Simulation summary

With r²SCAN+U, we obtain for cobaltous arsenate (Co₃(AsO₄)₂) in P2₁/c, monoclinic a maximum sphere-projected spin moment of 2.60 μ_B and a stabilization energy of the best altermagnetic state over the best competing magnetic state of -0.8 meV per magnetic atom.